First-principles data

gas-phase dissociative electron attachment e⁻ + OiPr → iPr⁻ + O, parent molecule: isopropoxyl radical; ωB97M-V//ωB97X-D3(BJ) (remark: not checked against measurements); thermodynamic threshold energy at 0 K: 4.26 eV
gas-phase dissociative electron attachment e⁻ + In(EtCp)Me → InMe⁻ + EtCp; PBE0-D3(BJ)//ωB97X-D3(BJ) (remark: not checked against measurements); thermodynamic threshold energy at 0 K: 0.92 eV
gas-phase dissociative electron attachment e⁻ + BMe2(SiCl3) → BMe2 + SiCl3⁻; r2SCAN-D4//ωB97X-D3(BJ) (remark: not checked against measurements); thermodynamic threshold energy at 0 K: 0.82 eV
gas-phase dissociative electron attachment e⁻ + GaMe2(OAc) → GaMe2 + OAc⁻; r2SCAN-D4//ωB97X-D3(BJ) (remark: not checked against measurements); thermodynamic threshold energy at 0 K: 1.81 eV